Computed values

[DFT (PBE)] L12 AlCu₃, (111) facet, thickness t = 6.4 Å (remark: doubtful): density of states within about 0.2 eV of the Fermi energy = 0.538 states/eV per atom
[DFT (PBE)] Sc-Au compound ScAu₂ (I4/mmm), (100) facet, thickness t = 3.5 Å: density of states within about 0.2 eV of the Fermi energy = 0.801 states/eV per atom
[DFT (r2SCAN)] Co1 Ge1 Ni1 Si1 (Pmm2), (110) facet, thickness t = 8.9 Å: density of states within about 0.2 eV of the Fermi energy = 0.588 states/eV per atom
[DFT (LDA)] hexagonal close-packed Pb, (101̄0) facet, thickness t = 17.9 Å: density of states within about 0.2 eV of the Fermi energy = 0.577 states/eV per atom
[DFT (PBE)] CoCuSi2 (Pmn21), (100) surface, 10.2 Å film: density of states within about 0.2 eV of the Fermi energy = 0.453 states/eV per atom
[LDA+SOC] ThCr2Si2-type BaPd₂As₂: density of states within about 0.2 eV of the Fermi energy = 0.437 states/eV per atom
[vdW-DF2] platinum nickel silicide PtNiSi₂ (P4mm): density of states within about 0.2 eV of the Fermi energy = 0.253 states/eV per atom
[DFT (PBEsol)] titanium chromium phosphide TiCrP (P6̄2m), (101̄0) facet, thickness t = 16.5 Å (remark: doubtful): density of states within about 0.2 eV of the Fermi energy = 0.680 states/eV per atom
[DFT (r2SCAN)] Al-W compound AlW₂ (Fmmm), (001) facet, thickness t = 13.1 Å: density of states within about 0.2 eV of the Fermi energy = 0.783 states/eV per atom
[RPBE] vanadium platinum silicide VPtSi (F4̄3m), (110) facet, thickness t = 4.1 Å (remark: doubtful): density of states within about 0.2 eV of the Fermi energy = 0.686 states/eV per atom, spin polarisation near the Fermi level = 27.39 %
[DFT (PBEsol)] hafnium nitride Hf₄N₃ (I4/mmm), (100) facet, thickness t = 11.3 Å: density of states within about 0.2 eV of the Fermi energy = 0.476 states/eV per atom
[DFT (PBE)] VMoN2 (P63/mmc), (10-10) surface, 4.8 Å film: density of states within about 0.2 eV of the Fermi energy = 0.577 states/eV per atom